Simulation summary

formula; system; theory; remark; result
H at an O vacancy site in amorphous In Mg oxide with In and Mg in the atomic ratio 5:1; site average; r²SCAN; "a learned potential made the glass; not checked against measurements; only 6 of 12 sites gave a value; leaves out levels buried in the valence band, so may be too shallow; some of its traps are shallow in r2SCAN, and may ionise in a larger cell"; filled Kohn-Sham defect level relative to the conduction band minimum, charge -1 -0.08 eV
oxygen vacancy (V_O) in amorphous indium antimony oxide with In:Sb = 5:1; site average; r²SCAN; "a learned potential made the glass; probably too shallow; leaves out levels buried in the valence band, so may be too shallow; some of its traps are shallow in r2SCAN, and may ionise in a larger cell"; filled Kohn-Sham defect level relative to the conduction band minimum, charge 0 -0.42 eV